First-principles data

| formula | space group | system | theory | result |
|---|---|---|---|---|
| Hf2NbPd9 | P4/mmm | zirconium substituting for hafnium, 1 out of 4 | PBEsol | density of states within about 0.4 eV of the Fermi level 0.776 states/eV per atom |
| HfTi4W | Cmmm | - | PET-MAD-S 1.6 (machine-learned potential) | energy of formation 0.05 eV/atom |
| rhombohedral CaC6 | - | - | PET-MAD-S 1.6 (machine-learned potential) | energy of formation -0.15 eV/atom |
| alpha-CTa2 | P-3m1 | neutral B interstitial, 27-atom cell | r²SCAN | largest shift of a host atom 0.136 Å |
| Pd7SnP2Te2 | I4/mmm | - | TM | density of states within about 0.4 eV of the Fermi level 0.397 states/eV per atom |
| Ba2PtInO6 | Fm-3m | carbon substituting for oxygen, 1 out of 24 | PBEsol | substitution energy 5.34 eV |
| Ag2AuIn | P3m1 | (11-20) surface plane, film 7.5 angstroms in thickness | PBEsol | surface energy 0.76 J/m2 |
| In3Ga2PAs4 | Cm | neutral gallium antisite on the arsenic site (site 2 of 4), 30 atoms/cell | r²SCAN | mean outward shift of the defect site's first shell of neighbours -0.023 Å; largest shift of a host atom 0.106 Å |